RPBE run on (001) NTiV2 surface (P4/nmm, no. 129) (remark: on (001), N next to Ti, H to N) finished: RPBE energy of NH3 fragments coadsorbed on neighboring sites = 0.44 eV
r2SCAN+rVV10 run on Mg4ZnSe5 (P21) finished: E_form = -1.32 eV per atom
r²SCAN run on CrGe2Sc (Pbam, no. 55) finished: bulk elastic modulus = 97 GPa
r²SCAN run on rutile GeO2 (P42/mnm), neutral O vacancy, O-rich finished: defect formation energy = 5.05 eV
r²SCAN run on (011) Nb13Ti3 surface (Amm2, no. 38) finished: E_surf = 2.13 J m⁻²
HSE06 run on As4Rb2Zn5 (Cmcm, no. 63) finished: theoretical band gap = 1.00 eV
r²SCAN run on C2HfNb (R3m, no. 160) finished: V/N = 12.1 Å³ per atom
r2SCAN+rVV10 run on PbSe3Te (Pnma, no. 62) finished: theoretical band gap = 0.36 eV